Simulation summary

MgAl2SiP4 (Pmn21) by HSE06 -> calculated band gap 2.44 eV
HfZnGe (I4/mmm) by r2SCAN -> calculated band gap 0.00 eV